bare (010) surface of NiSi (space group Pnma, b < a and b < c), C atom (bonded to 3 H and Al; one of 2 alike) of intact adsorbed AlHMe2, coverage 0.89 per nm² | r2SCAN+rVV10 (remark: the thin slab distorts; the surface is metastable, as it has a lower form; partly dissociated, with a bond stretched by over 18%; at best metastable, as a reacted form is lower) | smallest bonded C–H distance 1.09 Å | C-H bond length (max) 1.10 Å | d(C–Al) 1.96 Å | height above the topmost non-hydrogen atom of the adsorbate-free surface 3.3 Å
(0001)-oriented α-Al2O3 with its surface hydroxylated to 15.3 bridging OH per nm², C atom (in C4H13AlN; bonded to 2 H, N and C) of the adsorbed product of the step O-H* + AlH3(NEtMe2) → O-AlH2(NEtMe2)* + H2, coverage 0.73 per nm² | r2SCAN+rVV10 (remark: the product may have lower forms) | smallest bonded C–H distance 1.09 Å | C-H bond length (max) 1.10 Å | d(C–N) 1.49 Å | C–C bond length 1.52 Å | height above the topmost non-hydrogen atom of the adsorbate-free surface 3.0 Å